monoclinic BaO6 (C2/c) by HSE06 hybrid DFT => calculated band gap 1.23 eV
triclinic C5Ga2Mg2N10 (P-1) by r2SCANh => calculated E_g^dir 4.09 eV, crystal density 3.08 g/cc
trigonal F6SrZn2 (P-31m) by r2SCAN meta-GGA => κ_L along a at 300 K (BTE, r2SCAN) 3.63 W/m·K, BTE-calculated b-direction phonon thermal conductivity κ_ph at 300 K in r2SCAN 3.63 W/m·K, lattice thermal conductivity along the c axis at 300 K (BTE, r2SCAN) 2.78 W/m·K, phonon mean free path at 50% cumulative lattice thermal conductivity at 300 K (BTE, r2SCAN) 15.4 nm, mean κ_lat at 300 K with no phonon–isotope scattering (r2SCAN phonon BTE) 3.36 W/m·K, relative weight of four-phonon processes in the scattering of heat-conducting phonons at 300 K (r2SCAN Boltzmann transport) 12.0 %
tetragonal Be2GeS4 (I-42m) by r2SCAN meta-GGA => elastic shear modulus 47 GPa, modulus of elasticity 113 GPa
orthorhombic B4TaZr (Immm), (011) surface by r2SCAN meta-GGA => surface energy per unit area 2.30 J/m²
orthorhombic Ba2HgTe3 (Pnma), temperature: 300 by r2SCAN meta-GGA => lattice thermal conductivity along the c axis at 300 K (BTE, r2SCAN) 0.45 W/m·K
orthorhombic HfN4W2 (Pmc21) by r2SCAN meta-GGA => compression modulus 285 GPa
orthorhombic GeIr (Pnma) by derived from Eliashberg theory (on r2SCAN's linear response, with PBEsol's spin-orbit correction) => pair-breaking current density in the absence of defects 39 MA/cm²
HfTa6Al (Pm-3) by DFT (PBEsol) => elastic shear modulus 53 GPa, modulus of elasticity 144 GPa
triclinic Cu3Na2O12Se4 (P-1) by r2SCAN+U => elastic shear modulus 12 GPa, modulus of elasticity 31 GPa
trigonal Cd3Na2O6Sn (P3112), (11-24) surface by r2SCAN meta-GGA => surface energy per unit area 0.76 J/m²
rhombohedral GaLuMgO4 (R3m), temperature: 300 by r2SCAN meta-GGA => κ_L along the highest-κ direction at 300 K (r2SCAN, BTE) 16.52 W/m·K, mean κ_lat at 300 K with no phonon–isotope scattering (r2SCAN phonon BTE) 15.93 W/m·K, relative weight of four-phonon processes in the scattering of heat-conducting phonons at 300 K (r2SCAN Boltzmann transport) 5.6 %, phonon mean free path at 50% cumulative lattice thermal conductivity at 300 K (BTE, r2SCAN) 201.9 nm, κ_L along a at 300 K (BTE, r2SCAN) 16.52 W/m·K, BTE-calculated b-direction phonon thermal conductivity κ_ph at 300 K in r2SCAN 16.52 W/m·K